Calculated properties

crystal, space group, system, theory, remark, result, observed
thallium monoiodide, -, "slab cut parallel to the (110) plane, film thickness ~15 Å", WC, -, E_vac − E_CBM 3.95 eV, -
beta-brass (CuZn), Pm-3m, "(110) surface, 12.4 Å film", DFT-PBE, doubtful: it includes the strain energy of another functional's geometry, γ_surf 1.05 J/m², -
HfZrTi₂Si₈, C2, -, r²SCAN+SOC, -, electronic density of states near the Fermi level (within about 0.4 eV) 0.247 states/eV per atom, -
W3MoSi8, Immm, "(010) surface, 3.9 Å film", DFT-PBE, -, γ_surf 2.35 J/m², -
TaNbC₂, P6̄m2, "(112̄0)-oriented surface, 5.5 Å thick", PET-OMAD-S (machine-learned potential), -, γ_surf 2.21 J/m², -
antifluorite Mg2Sn, Fm-3m, "(111) surface, 11.7 Å film", DFT-r2SCAN, -, ionization potential 3.45 eV, -
CsInSe₃, P2₁/c, -, r²SCAN+rVV10, -, calculated Eg 1.75 eV, -
K₃Ta₂NbO₉, P4/mmm, -, DFT-PBEsol, -, lattice parameter a 3.979 Å; lattice parameter c 11.94 Å, -
NbWMo₂S₈, P6̄m2, -, GFN1-xTB (tight binding), -, electronic density of states near the Fermi level (within about 0.4 eV) 0.249 states/eV per atom; GH 21.71 GPa; VRH Young's modulus 57.70 GPa; C11 153.7 GPa; C12 40.50 GPa; C13 13.09 GPa, -
rock salt columbium carbide, Fm3̄m, "(001)-oriented surface, 6.7 Å thick", DFT-PBE, doubtful: it includes the strain energy of another functional's geometry, γ_surf 1.30 J/m², NbC (Fm-3m): mean surface energy 2.35 J/m²
trirutile lithium hexafluorotitanate, -, "(001)-oriented surface, 18.1 Å thick", r²SCAN+D3(BJ)-ATM, -, γ_surf 0.40 J/m², -
beta-Ge3N4, P63/m, "(0001) surface, 4.6 Å film", PBE0@PBE, -, E_vac − E_CBM 5.00 eV, -
InGaAlAs₃, P3m1, -, PET-OMAD-S (machine-learned potential), -, C44 26.55 GPa; Poisson's ratio (Voigt–Reuss–Hill average) 0.284; empirically predicted hardness HV 4.605 GPa; longitudinal wave speed cL in a polycrystal 4.538 km/s; transverse sound velocity vt of the polycrystalline aggregate 2.492 km/s; Debye temperature (elastic) 284.4 K, -
PbBi, Fm-3m, -, DFT-PBEsol, doubtful, electronic density of states near the Fermi level (within about 0.2 eV) 0.708 states/eV per atom, -
CdZnSe2, R3m, "(11-20) surface, 6.1 Å film", revPBE, doubtful: it includes the strain energy of another functional's geometry, γ_surf 0.24 J/m², -
Mg2Zn5CdO8, P1, -, DFT-PBEsol, -, atomic volume 12.3 A^3/atom, -
Zn₂SeTe, Pmn2₁, "(100)-oriented surface, 8.3 Å thick", DFT-PBEsol, -, E_vac − E_CBM 3.48 eV, -
SnSi₂Ge₃, Cm, "Ta-for-Sn substitution, 1/5 substitution", DFT-PBEsol, -, calculated occupied-unoccupied gap 0.000 eV, -
SrCaZrRuO₆, I4̄, -, DFT-PBE, -, net magnetic moment μ 0.20 Bohr magnetons per atom, -
Ni₂ZnGa, P4/mmm, -, SevenNet-0 (machine-learned potential), doubtful: it relaxed to a cell whose proportions differ from the given one's by over 8%; without LO-TO splitting, top zone-centre optical mode 212 cm⁻¹, -
θ-tantalum(III) nitride, P6̄m2, -, DFT-PBE, -, electronic density of states near the Fermi level (within about 0.4 eV) 0.054 states/eV per atom, -
AlB2N3, Amm2, -, DFT (LDA), -, atomic volume 9.5 A^3/atom, -
WSi2, -, "(110) film, about 9 Å thick, with Nb for the outermost W", DFT-PBEsol, -, electronic density of states near the Fermi level (within about 0.2 eV) 0.588 states/eV per atom, -
rhenium, P6₃/mmc, "(0001)-oriented surface, 11.2 Å thick", DFT-PBEsol, -, electronic density of states near the Fermi level (within about 0.2 eV) 0.594 states/eV per atom, -